We ran RPBE on a 3-atom W cluster on bare TaC(100) (lowest form found, unreacted with the surface) (remark: the same calculation in r2SCAN+rVV10 missed its lab check) and found that its −E_form per atom of the adsorbed cluster, relative to isolated adatoms (positive = stable) is 1.46 eV, its detachment energy of one atom to an isolated adatom is 2.00 eV, its E_form per atom (vs. bulk metal) is 2.33 eV and its mean adsorption energy per atom relative to free atoms (positive = exothermic) is 5.33 eV. When a 4-atom Ir cluster on Ta(110) (lowest form found, unreacted with the surface) is calculated with RPBE (remark: the same calculation in r2SCAN+rVV10 missed its lab check), the −E_form per atom of the adsorbed cluster, relative to isolated adatoms (positive = stable) is -0.17 eV, the detachment energy of one atom to an isolated adatom is -0.12 eV, the E_form per atom (vs. bulk metal) is -0.91 eV and the mean adsorption energy per atom relative to free atoms (positive = exothermic) is 7.44 eV. We ran RPBE on Mn ad-cluster of 5 atoms on Ru(0001) (best structure from the search, no reaction with the substrate) (remark: the same calculation in r2SCAN+rVV10 missed its lab check) and found that its −E_form per atom of the adsorbed cluster, relative to isolated adatoms (positive = stable) is 0.14 eV, its detachment energy of one atom to an isolated adatom is 0.27 eV, its mean adsorption energy per atom relative to free atoms (positive = exothermic) is 3.20 eV and its splitting energy into 3-atom + 2-atom adsorbed clusters is 0.34 eV. We ran HSE06+D3(BJ)//r2SCAN+rVV10 on a 2-atom Mo cluster on Si(100)-(2×1), with one H on each dimer atom (lowest form found, including any reaction with the surface) (remark: the same calculation in r2SCAN+rVV10 missed its lab check; an atom lies within the surface; it reacts with the surface, and a lower structure may well be missing; the program warned about an electronic state) and found that its −E_form per atom of the adsorbed cluster, relative to isolated adatoms (positive = stable) is 0.26 eV.